We ran r2SCAN on orthorhombic Zr2InScN4 (#65) and found that its density of states N(E) averaged over approximately EF ± 0.2 eV is 0.228 states/eV per atom.